Q: What does revTPSS give for orthorhombic BaSrCa2I8 (Immm, no. 71) (remark: doubtful: it includes the strain energy of another functional's geometry)?
A: The formation energy referenced to the Cmmm phases of SrCaI4 and BaCaI4 is 1.371 meV/atom.